With DFT (r2SCAN), we obtain for Y4CTeSe2 (space group #10) an average Bader charge of Y of 1.74 e, an average Bader charge of C of -2.42 e, an average Bader charge of Te of -1.46 e and an average Bader charge of Se of -1.54 e.

Calculations on ScNi6P4 (space group P-6m2) with DFT (r2SCAN) yield an average Bader charge of Sc of 1.62 e, an average Bader charge of Ni of 0.14 e and an average Bader charge of P of -0.61 e.

Calculations on KCa2BiCl8 (potassium calcium bismuth chloride) (space group #10) with r2SCAN+rVV10 yield an average Bader charge of K of 0.85 e, an average Bader charge of Ca of 1.61 e, an average Bader charge of Bi of 1.80 e and an average Bader charge of Cl of -0.73 e.

Calculations on LaPdZn2Si (lanthanum palladium zinc silicide) (space group #44) with DFT (r2SCAN) yield an average Bader charge of La of 1.55 e, an average Bader charge of Pd of -0.88 e, an average Bader charge of Zn of -0.12 e and an average Bader charge of Si of -0.43 e.

With r2SCAN+rVV10, we obtain for In3SbS2 (space group #31) an average Bader charge of In of 0.84 e, an average Bader charge of Sb of -0.44 e and an average Bader charge of S of -1.04 e.

Calculations on Y7Pt2Bi2 intermetallic (space group #44) with DFT (r2SCAN) yield an average Bader charge of Y of 1.45 e, an average Bader charge of Pt of -3.11 e and an average Bader charge of Bi of -1.97 e.

With DFT (r2SCAN), we obtain for MnFePd3 intermetallic (space group #12) an average Bader charge of Mn of 0.84 e, an average Bader charge of Fe of 0.64 e and an average Bader charge of Pd of -0.49 e.

Calculations on K3TaF8 (potassium octafluorotantalate) (space group #186) with DFT (r2SCAN) yield an average Bader charge of K of 0.90 e, an average Bader charge of Ta of 3.29 e and an average Bader charge of F of -0.75 e.

Calculations on Sn2SeS3 (space group #8) with r2SCAN+rVV10 yield an average Bader charge of Sn of 1.61 e, an average Bader charge of Se of -0.67 e and an average Bader charge of S of -0.85 e.

With r2SCAN+rVV10, we obtain for La4SiPSe2 (space group P2/m) an average Bader charge of La of 1.62 e, an average Bader charge of Si of -1.87 e, an average Bader charge of P of -1.81 e and an average Bader charge of Se of -1.40 e.

Calculations on Pt7Sb (space group Fm-3m) with DFT (r2SCAN) yield an average Bader charge of Pt of -0.16 e and an average Bader charge of Sb of 1.14 e.

With DFT (r2SCAN), we obtain for Mg7Ni2Cu2 intermetallic (space group #12) an average Bader charge of Mg of 1.39 e, an average Bader charge of Ni of -2.21 e and an average Bader charge of Cu of -2.65 e.

Calculations on LiSrGa intermetallic (space group #139) with DFT (r2SCAN) yield an average Bader charge of Li of 0.83 e, an average Bader charge of Sr of 1.25 e and an average Bader charge of Ga of -2.09 e.

Calculations on Hf4NiRu3 intermetallic (space group #47) with DFT (r2SCAN) yield an average Bader charge of Hf of 1.53 e, an average Bader charge of Ni of -1.14 e and an average Bader charge of Ru of -1.66 e.

Calculations on Ca3NiAl3Sn2 (space group P-62m) with DFT (r2SCAN) yield an average Bader charge of Ca of 1.33 e, an average Bader charge of Ni of -1.52 e, an average Bader charge of Al of 0.36 e and an average Bader charge of Sn of -1.77 e.

Calculations on C2H6Te2 (space group #15) with r2SCAN+rVV10 yield an average Bader charge of C of -0.36 e, an average Bader charge of H of 0.05 e and an average Bader charge of Te of 0.21 e.

Calculations on Mg3Pd2Al intermetallic (space group #227) with DFT (r2SCAN) yield an average Bader charge of Mg of 1.45 e, an average Bader charge of Pd of -2.86 e and an average Bader charge of Al of 1.36 e.

Calculations on C10H6Br2Cl2CuF2N2 (space group #14) with r2SCAN+rVV10 yield an average Bader charge of Cu of 1.02 e, an average Bader charge of C of 0.34 e, an average Bader charge of N of -1.31 e, an average Bader charge of H of 0.14 e, an average Bader charge of Br of -0.01 e and an average Bader charge of Cl of -0.63 e.

With DFT (r2SCAN), we obtain for Sc3MgO (scandium magnesium oxide) (space group #8) an average Bader charge of O of -1.56 e.

With r2SCAN+U, we obtain for Tl2CuPdF6 (thallium copper palladium fluoride) (space group #139) an average Bader charge of Tl of 0.89 e, an average Bader charge of Cu of 1.42 e, an average Bader charge of Pd of 1.31 e and an average Bader charge of F of -0.75 e.

With DFT (r2SCAN), we obtain for Sr3Ga2Si4 (strontium gallium silicide) (space group #12) an average Bader charge of Sr of 1.34 e, an average Bader charge of Ga of -0.05 e and an average Bader charge of Si of -0.98 e.

With DFT (r2SCAN), we obtain for La2MgAu4Sn3 intermetallic (space group #115) an average Bader charge of La of 1.59 e, an average Bader charge of Mg of 1.54 e, an average Bader charge of Au of -1.31 e and an average Bader charge of Sn of 0.17 e.

With DFT (r2SCAN), we obtain for CeRh6Ge4 (space group P-6m2) an average Bader charge of Ce of 1.60 e, an average Bader charge of Rh of -0.45 e and an average Bader charge of Ge of 0.27 e.

Calculations on ZrAuSn2 intermetallic (space group #129) with DFT (r2SCAN) yield an average Bader charge of Zr of 1.39 e, an average Bader charge of Au of -0.74 e and an average Bader charge of Sn of -0.32 e.

With DFT (r2SCAN), we obtain for Cu2RhGa intermetallic (space group #216) an average Bader charge of Cu of 0.09 e, an average Bader charge of Rh of -0.65 e and an average Bader charge of Ga of 0.47 e.

Calculations on KBr2F (space group #123) with r2SCAN+rVV10 yield an average Bader charge of K of 0.89 e, an average Bader charge of Br of -0.06 e and an average Bader charge of F of -0.77 e.

Calculations on Sr2Ca4Bi3F2 (strontium calcium bismuth fluoride) (space group #139) with r2SCAN+rVV10 yield an average Bader charge of Sr of 1.39 e, an average Bader charge of Ca of 1.38 e, an average Bader charge of Bi of -2.14 e and an average Bader charge of F of -0.93 e.

Calculations on Pr2(C2O4)3·6H2O (space group P21/c) with r2SCAN+rVV10 yield an average Bader charge of Pr of 2.37 e, an average Bader charge of H of 0.64 e, an average Bader charge of C of 1.75 e and an average Bader charge of O of -1.27 e.

Calculations on FeV3S6 (space group P6322) with DFT (r2SCAN) yield an average Bader charge of Fe of 1.12 e, an average Bader charge of V of 1.45 e and an average Bader charge of S of -0.91 e.

With DFT (r2SCAN), we obtain for LaAgAl intermetallic (space group #189) an average Bader charge of La of 1.34 e, an average Bader charge of Ag of -1.41 e and an average Bader charge of Al of 0.07 e.

Calculations on Ca2RhIr3Ge4 (calcium rhodium iridium germanide) (space group #115) with DFT (r2SCAN) yield an average Bader charge of Ca of 1.45 e, an average Bader charge of Rh of -0.56 e, an average Bader charge of Ir of -1.20 e and an average Bader charge of Ge of 0.31 e.

With r2SCAN+rVV10, we obtain for LaScTe2 (space group R3m) an average Bader charge of La of 1.24 e, an average Bader charge of Sc of 1.56 e and an average Bader charge of Te of -1.40 e.